- hexagonal close-packed La: DFT (PBEsol) (remark: doubtful) electronic density of states near the Fermi level (within about 0.2 eV) 1.828 states/eV per atom
- Ni3Sn2Bi2 intermetallic in Cm: DFT (PBE) electronic density of states near the Fermi level (within about 0.2 eV) 0.448 states/eV per atom
- LuRhCo intermetallic in Imma, biaxially strained by +3% in the (001) plane: DFT (PBE) electronic density of states near the Fermi level (within about 0.2 eV) 0.999 states/eV per atom, spin polarisation near the Fermi level -37.18 %, maximum atom-resolved spin moment 1.355 μB
- praseodymium ruthenium boride (PrRu3B2) in P6/mmm: LAK electronic density of states near the Fermi level (within about 0.2 eV) 0.948 states/eV per atom, spin polarisation near the Fermi level 42.77 %, maximum atom-resolved spin moment 1.891 μB